First-principles data

* trigonal Al₃GaAs₄ [P3m1, no. 156]: GFN1-xTB (tight binding) arithmetic mean of the Voigt and Reuss shear moduli 28.63 GPa, modulus of elasticity (Hill average) 74.84 GPa, elastic stiffness coefficient c11 105.6 GPa, elastic stiffness coefficient c12 50.09 GPa, elastic stiffness coefficient c13 35.05 GPa, elastic stiffness coefficient c33 129.7 GPa
* alpha-dimagnesium silicate: HSE06@PBE calculated electronic band gap 6.73 eV; vs experimental value: band gap = 8.7 eV (forsterite, 300 K, normal-incidence specular reflectance)
* rhombohedral Li₈PtO₆ [R-3, no. 148], at 5 GPa: PBEsol volume 8.0 Å³/atom
* trigonal YGaP₂ [P3m1, no. 156]: r²SCAN+rVV10 (remark: without LO-TO splitting) highest Γ-point phonon frequency 354 cm^-1
* MgZnO2 [Pmn21], +3% uniaxial strain along [010], other dimensions held: mBJ (remark: doubtful) hole effective mass mh* harmonically averaged over directions 1.341 m_e
* InB2N3, sheet, +3% uniaxial strain in its plane, at right angles to a shortest lattice vector, other dimensions held: LDA calculated electronic band gap 3.18 eV
* cubic PtSTe [F-43m, no. 216]: CHGNet 0.3.0 (machine-learned potential) arithmetic mean of the Voigt and Reuss shear moduli 10.33 GPa, modulus of elasticity (Hill average) 27.96 GPa, elastic stiffness coefficient c11 46.33 GPa, elastic stiffness coefficient c12 24.54 GPa, elastic stiffness coefficient c44 9.96 GPa, isotropic Poisson ratio (VRH) 0.353
* β-Fe₂PO₅, +0.5% uniaxial strain along [110]: r2SCAN mean transverse normal strain -0.173 %
* trigonal Sr₃Hf₂SnO₉ [P-3m1, no. 164]: SevenNet-0 (machine-learned potential) volume 14.1 Å³/atom
* ZnSnBr₆, two-dimensional (2D) nanosheet, +4% biaxial strain in its plane: RPBE+D3 (remark: doubtful: the differences between the cells may be largely numerical noise or rounding) hole effective mass mh* harmonically averaged over directions 3.394 m_e
* rhombohedral VPO₃ [R3m, no. 160]: AM05 (remark: not the ground state) formation energy from the elements -1.73 eV per atom
* monoclinic IrPt [C2/m, no. 12]: PBE volume 15.1 Å³/atom
* orthorhombic SnWO₅ [Pmc2₁, no. 26]: r2SCAN (remark: doubtful: it includes the strain energy of another functional's geometry) formation energy from the elements -1.89 eV per atom
* zinc-blende gallium monoarsenide, +1.5% biaxial strain in the (001) plane: bond-order (force field) lowest q = 0 optical phonon frequency ν_opt (minus sign if imaginary) 299.0 cm^-1
* monoclinic Sc₅GaN₆ [C2/m, no. 12], +3% shear strain between [001] and [010]: PBE calculated Eg^dir 0.469 eV
* orthorhombic PbCdSSe [Pmm2, no. 25], on the lattice of PbMgSSe: PBE calculated electronic band gap 0.00 eV